compound & symmetry & system & theory & result \\
\hline
CdHgZn2S4 & P3m1 & neutral S vacancy (next to 4 Zn), 32-atom supercell, referenced to the pure elements & DFT-PBEsol & formation energy E_f 3.6 eV \\
Sc2InGa2N5 & Cm & - & DFT-PBE & hole effective mass m_h* harmonically averaged over directions 0.501 mₑ \\